r²SCAN predicts that Cu3Au(111) surface (Pm-3m, No. 221) (L1₂ structure, 17.2-Å-thick slab relaxed in the 1×1 cell, cleavage between layers separated by 2.16 Å, mixed Cu/Au outer layers on both sides, the Cu atom lying 0.11 Å below the outermost atom) has an atomic displacement along the outward surface normal from the bulk-truncated position of -0.06 angstrom, a displacement parallel to the surface from the ideal bulk site of 0.05 angstrom, a partial charge from Bader analysis of 0.15 e and a nearest-neighbor Cu-Cu distance of 2.557 angstrom.
harmonic transition-state theory on optB88-vdW//rev-vdW-DF2 gives the reaction MoCp(CO)2* → MoCp(CO)* + CO* on Mo(111) (remark: the same calculation in rev-vdW-DF2 missed its lab check on barriers; an adsorbate's ring lies on the surface, and has nearly left its metal; the saddle has no imaginary mode on a rigid slab) a log10 k_b (s⁻¹ per site, unit coverages) at 300 °C of 8.7.